crystal & space group & functional & result \\
\hline
CdBe4S2Se3 & Imm2 & DFT (PBEsol) & calculated E$_g$ 2.04 eV \\
PtCo2NiGe2 & Pmm2 & vdW-DF-cx & total magnetic moment per atom 0.19 Bohr magnetons per atom \\